Calculated properties

interstitial H atom in the vicinity of the a-HfO2/a-SiO2 interface, 4.0 Å into the amorphous SiO2 from interface 2, bonded to 1 O at charge +1, bonded to 1 Si at charge -1 | HISS (remark: one site in one model; shallow levels aren't counted; includes a wider rearrangement of the stack; its depth differs with its charge) | stable charge with the Fermi level at the VBM of amorphous HfO2 1 e | stable charge with the Fermi level at the CBM of amorphous HfO2 -1 e